DFT results

IrPt3Sn4 [No. 164], (11-20) face by r2SCAN meta-GGA -> surface energy 1.27 J/m2
CaCu2Te2 [No. 166] by optB86b-vdW -> formation energy per atom -0.61 eV/atom
zinc-blende MnAs by r2SCAN meta-GGA -> shear elastic modulus 4 GPa, E-modulus 11 GPa
ZrGe2 [No. 63], (001) face by r2SCAN meta-GGA -> surface energy 1.21 J/m2